Computed values

Crystal & Space group & System & Theory & Remark & Result \\
\hline
TlCl$_2$ (112) surface & I4$_1$/a & top layer Cl, then 2 Cl, from the bulk band edges & HSE06 & - & E$_{vac}$ − E$_{CBM}$ 4.83 eV \\
Sr6ZrO8 & Fm-3m & neutral Sr vacancy, Sr-rich & r2SCAN & - & unrelaxed formation energy E$_f$ 9.39 eV; change in total magnetic moment 1.9 Bohr magnetons \\
LiYW$_2$O$_8$ (lithium yttrium tungstate) & P2/c & (011) face, top layer O, then half a layer of Li$_2$O$_2$ and W, from the bulk band edges & r2SCAN & - & E$_{vac}$ − E$_{CBM}$ 3.93 eV \\
Rb$_6$InP$_3$S$_{14}$ & C2/c & V$_{In}$ & HSE06 & - & (+/0) charge transition level above the VBM 0.54 eV; (+/0) charge transition level below the CBM 2.52 eV; (0/-) charge transition level above the VBM 0.81 eV; (0/-) charge transition level below the CBM 2.25 eV \\
MgC$_2$S$_2$O$_6$F$_6$ (magnesium triflate) & R$\bar{3}$ & - & r2SCAN+rVV10 & - & geometric thickness of one layer (without vdW radii) 7.72 angstrom; relaxation strain of the exfoliated layer 0.0 %; centre-to-centre layer separation in the crystal 10.14 angstrom; distance of closest approach between atoms of different layers 2.95 angstrom \\
Ba$_3$Bi$_{0.75}$Sb$_{0.25}$N & P6$_3$/mmc & random alloy & r2SCAN+rVV10 & - & E$_f$ -1.10 eV/atom \\
Be$_2$Ge$_2$As$_3$P & C2 & neutral V$_{P}$, phosphorus chemical potential at its upper limit & r2SCAN & - & defect formation energy 2.83 eV \\
ScCrS3 & R-3 & (0001) surface, ending in Sc over 3 S & r2SCAN & - & local moment on the chromium atoms nearest the surface 2.70 Bohr magnetons \\
α-barium pentafluoroaluminate (100) surface & - & top layer F, then F, F and F, from the bulk band edges & HSE06 & - & VBM depth below vacuum 10.55 eV \\
high-temperature hexagonal barium aluminate & - & V$_{O}$, Wyckoff 2c, x = 1/3, y = 2/3, z = 0.25, under growth conditions that most favour this defect & r2SCAN with HSE06 band edges & further charges may be stable; The perfect crystal gains by a distortion that a defect or a carrier set off in another calculation, so it is probably unstable at 0 K, and these numbers are for the undistorted form & formation energy with the Fermi level at midgap 0.41 eV \\
rubidium hexachloroplatinate (Rb2PtCl6) & Fm-3m & neodymium dopant on a platinum site, in the growth that favours it most & r2SCAN+rVV10 with HSE06 band edges & - & formation energy with the Fermi level at midgap 2.03 eV \\
SrCaMn2O6 & Pmc21 & (110) surface, ending in O over half a plane of Mn and O & r2SCAN+U & - & surface formation energy 1.33 J m-2 \\